amorphous In-Ga-Zn oxide (In:Ga:Zn = 1:2:1), Zn atom (bonded to 4 O; 3.30 Å from the defect) at an O vacancy (charge +2; the missing O was bonded to 2 Ga and 1 Zn; nearest metals Ga at 1.9 Å, Zn at 2.3 Å, Ga at 2.6 Å, Zn at 3.2 Å and Zn at 3.2 Å) by HSE06 on r2SCAN geometries (remark: such values missed their lab check; a learned potential made the glass) → quadrupole coupling C_Q of ⁶⁷Zn -8.5 MHz
otherwise bare InN(10-10), reaction H2O(g) + CH3* → OH* + CH4(g) (exchange with a surface group; the molecule's H atom bonds to the surface group's C atom, and the rest of the molecule stays on the surface) at a surface In atom, a neighbouring N bears H, 1.61 nm² cell by transition-state theory on r2SCAN+rVV10 (remark: not checked against measurements) → log10 of the rate of crossing the barrier in s⁻¹ (from the gas at 1 Torr, per free site, 400 °C) 3.5, log10 of the rate of crossing the barrier in s⁻¹ (from the gas at 1 Torr, per free site, 550 °C) 3.4, log10 of the rate of crossing the barrier in s⁻¹ (from the gas at 1 Torr, per free site, 700 °C) 3.3, log10 of the rate constant of crossing the barrier in s⁻¹ (from the adsorbed state, 400 °C) 7.6, log10 of the rate constant of crossing the barrier in s⁻¹ (from the adsorbed state, 550 °C) 8.6, log10 of the rate constant of crossing the barrier in s⁻¹ (from the adsorbed state, 700 °C) 9.3